Computed values

Task: estimate the HSE06 on r2SCAN geometries result for Si (Fd-3m) doped with 0.781 at.% substitutional Al (3.9×10²⁰ cm⁻³) (periodic dopants in the neutral charge state, lattice vectors of the r2SCAN-relaxed undoped host, spin-orbit effects omitted) (remark: this method missed its lab check).
Answer: optical effective mass of the holes 0.366 m_e and unscreened plasma energy 1.21 eV

Task: estimate the TASK on r2SCAN+rVV10 geometries result for Ta-doped 2H-MoTe2 (P63/mmc, 12.5% of Mo sites substituted, 1.6×10²¹ cm⁻³) (bulk layered compound, periodic impurities in the neutral charge state, lattice vectors from r2SCAN+rVV10 before doping, SOC off) (remark: the same calculation in HSE06 missed its lab check; the band is ill-defined at some k-points; the mass is rough, as the band is strongly mixed; the sampled k-points may miss some valleys).
Answer: optical effective mass of the holes 1.38 m_e and unscreened plasma energy 1.27 eV

Task: estimate the r2SCAN on r2SCAN+rVV10 geometries result for 2H-phase WS2 (P63/mmc) with 2.08% P-for-S substitution (dopant concentration 7.7×10²⁰ cm⁻³) (bulk layered compound, periodic impurities in the neutral charge state, lattice vectors from r2SCAN+rVV10 before doping, SOC off) (remark: the same calculation in HSE06 missed its lab check).
Answer: optical effective mass of the holes 0.828 m_e and unscreened plasma energy 1.13 eV

Task: estimate the HSE06 on r2SCAN geometries result for 4H-SiC (P63mc) with B on 1.56% of the Si sites (7.6×10²⁰ cm⁻³) (periodic array of neutral dopants, site beside 4 C (hexagonal), at the undoped r2SCAN lattice, site symmetry 3m, no spin-orbit coupling) (remark: this method missed its lab check; another form is close in energy, and other methods may prefer it).
Answer: optical effective mass of the holes 1.02 m_e and unscreened plasma energy 1.01 eV